First-principles data

According to MACE-MPA-0 (machine-learned potential), ordered Sn0.5Ge0.5S in R-3m, #166 has a K0 of 65 GPa.
At the PET-MAD-S 1.6 (machine-learned potential) level, t-selenium shows a K0 of 8 GPa. In experiments on it, the bulk modulus is 9.1 GPa (hexagonal, 298 K).
According to PET-OMat-S (machine-learned potential), GaInN2 in P4/mmm has a K0 of 172 GPa.
According to PET-OMat-S (machine-learned potential), RuCoNi2 in R-3m has a K0 of 215 GPa.
According to PET-OMat-S (machine-learned potential), SnGe5N8 in R-3m has a K0 of 189 GPa.
According to MACE-MPA-0 (machine-learned potential), Ru2NiSi6 in Immm, #71 has a K0 of 174 GPa.
According to PBEsol, NbW2Re in P4mm has a K0 of 304 GPa.
At the SevenNet-l3i5 (machine-learned potential) level, cubic perovskite SrNbO3 in Pm-3m shows a K0 of 169 GPa.